Calculated properties

| crystal | symmetry | theory | result |
|---|---|---|---|
| orthorhombic Cs3GeI3Br2 | Amm2 | at 0 K, r2SCAN+rVV10 | maximum clamped Pockels coefficient r^S 54.23 pm/V; clamped Pockels figure of merit n³r maximised over direction 418.2 pm/V; max. n³r^S/ε (ε parallel to the field) 40.87 pm/V |
| hexagonal NaSnAs | P63mc | at 0 K, r2SCAN+rVV10 | maximum clamped Pockels coefficient r^S 5.10 pm/V; highest clamped EO figure of merit n³r 108.3 pm/V; maximum clamped electro-optic figure of merit n³r/ε (ε along the field) 9.10 pm/V |
| monoclinic VO2F | Cc | at 0 K, r2SCAN | maximum clamped Pockels coefficient r^S 26.11 pm/V; clamped Pockels figure of merit n³r maximised over direction 252.6 pm/V; max. n³r^S/ε (ε parallel to the field) 24.92 pm/V |
| trigonal RbLiMg2Te3 | P3m1 | at 0 K, r2SCAN+rVV10 | maximum clamped Pockels coefficient r^S 0.83 pm/V; clamped Pockels figure of merit n³r maximised over direction 8.2 pm/V; max. n³r^S/ε (ε parallel to the field) 0.87 pm/V |
| monoclinic KLiSeO4 | Cc | at 0 K, r2SCAN | maximum clamped Pockels coefficient r^S 2.22 pm/V; clamped Pockels figure of merit n³r maximised over direction 8.2 pm/V; max. n³r^S/ε (ε parallel to the field) 1.56 pm/V |
| monoclinic As2SeS2 | P21 | at 0 K, r2SCAN+rVV10 | maximum clamped Pockels coefficient r^S 9.44 pm/V; highest clamped EO figure of merit n³r 192.3 pm/V; maximum clamped electro-optic figure of merit n³r/ε (ε along the field) 18.06 pm/V |
| BaTaO2N | Pmc21 | at 0 K, PBEsol | maximum clamped Pockels coefficient r^S 51.02 pm/V; highest clamped EO figure of merit n³r 1170.1 pm/V; max. n³r^S/ε (ε parallel to the field) 21.77 pm/V |
| rhombohedral KZn2(BO3)Br2 | R32 | at 0 K, r2SCAN | maximum clamped Pockels coefficient r^S 0.49 pm/V; max. n³r^S/ε (ε parallel to the field) 0.43 pm/V; clamped Pockels figure of merit n³r maximised over direction 1.9 pm/V |
| hexagonal CsAlF4 | P-62m | at 0 K, r2SCAN | maximum clamped Pockels coefficient r^S 1.48 pm/V; clamped Pockels figure of merit n³r maximised over direction 4.4 pm/V; max. n³r^S/ε (ε parallel to the field) 0.77 pm/V |
| BaAl(BO3)F2 | P63/m | at 0 K, the Pockels tensor | maximum clamped Pockels coefficient r^S 0.00 pm/V; max. n³r^S/ε (ε parallel to the field) 0.00 pm/V; clamped Pockels figure of merit n³r maximised over direction 0.0 pm/V |
| defect chalcopyrite CdGa2Te4 | - | at 0 K, r2SCAN+rVV10 | maximum clamped Pockels coefficient r^S 6.41 pm/V; clamped Pockels figure of merit n³r maximised over direction 165.1 pm/V; max. n³r^S/ε (ε parallel to the field) 14.47 pm/V |
| orthorhombic CsAgBr2 | Cmcm | at 0 K, the Pockels tensor | maximum clamped Pockels coefficient r^S 0.00 pm/V; max. n³r^S/ε (ε parallel to the field) 0.00 pm/V; clamped Pockels figure of merit n³r maximised over direction 0.0 pm/V |
| orthorhombic K2S3 | Cmc21 | at 0 K, r2SCAN+rVV10 | maximum clamped Pockels coefficient r^S 14.85 pm/V; highest clamped EO figure of merit n³r 125.0 pm/V; maximum clamped electro-optic figure of merit n³r/ε (ε along the field) 17.79 pm/V |
| tetragonal Cs2AlH5 | I4mm | at 0 K, r2SCAN | maximum clamped Pockels coefficient r^S 3.36 pm/V; highest clamped EO figure of merit n³r 16.7 pm/V; maximum clamped electro-optic figure of merit n³r/ε (ε along the field) 2.39 pm/V |
| tetragonal K2ZnSiO4 | I-4 | at 0 K, LDA | maximum clamped Pockels coefficient r^S 2.06 pm/V; highest clamped EO figure of merit n³r 10.5 pm/V; max. n³r^S/ε (ε parallel to the field) 1.20 pm/V |
| rhombohedral Zn2In(BO3)I2 | R3 | at 0 K, r2SCAN | maximum clamped Pockels coefficient r^S 16.21 pm/V; clamped Pockels figure of merit n³r maximised over direction 112.6 pm/V; max. n³r^S/ε (ε parallel to the field) 13.33 pm/V |
| monoclinic CsMoO3F | Cm | at 0 K, r2SCAN | maximum clamped Pockels coefficient r^S 17.53 pm/V; clamped Pockels figure of merit n³r maximised over direction 125.0 pm/V; max. n³r^S/ε (ε parallel to the field) 12.72 pm/V |
| rhombohedral Li2GeTeO6 | R3 | at 0 K, r2SCAN | maximum clamped Pockels coefficient r^S 0.48 pm/V; highest clamped EO figure of merit n³r 3.2 pm/V; maximum clamped electro-optic figure of merit n³r/ε (ε along the field) 0.31 pm/V |
| Tl8B2Se6BrCl | R3m | at 0 K, r2SCAN | maximum clamped Pockels coefficient r^S 17.50 pm/V; clamped Pockels figure of merit n³r maximised over direction 302.5 pm/V; max. n³r^S/ε (ε parallel to the field) 11.04 pm/V |
| orthorhombic RbSeO2F | Ama2 | at 0 K, r2SCAN | maximum clamped Pockels coefficient r^S 10.59 pm/V; clamped Pockels figure of merit n³r maximised over direction 39.5 pm/V; max. n³r^S/ε (ε parallel to the field) 7.45 pm/V |
| rhombohedral KAgCa2Cl6 | R3 | at 0 K, r2SCAN+rVV10 | maximum clamped Pockels coefficient r^S 1.63 pm/V; highest clamped EO figure of merit n³r 7.6 pm/V; maximum clamped electro-optic figure of merit n³r/ε (ε along the field) 1.22 pm/V |
| orthorhombic NaZnSiO3(OH) | P212121 | at 0 K, r2SCAN | maximum clamped Pockels coefficient r^S 0.05 pm/V; maximum clamped electro-optic figure of merit n³r/ε (ε along the field) 0.03 pm/V; highest clamped EO figure of merit n³r 0.20 pm/V |
| orthorhombic CaPbTi2O6 | Pmc21 | at 0 K, r2SCAN+rVV10 | maximum clamped Pockels coefficient r^S 46.13 pm/V; clamped Pockels figure of merit n³r maximised over direction 684.8 pm/V; max. n³r^S/ε (ε parallel to the field) 7.43 pm/V |
| tetragonal LiBO2 | I-42d | at 0 K, r2SCAN | maximum clamped Pockels coefficient r^S 1.04 pm/V; clamped Pockels figure of merit n³r maximised over direction 4.8 pm/V; max. n³r^S/ε (ε parallel to the field) 0.49 pm/V |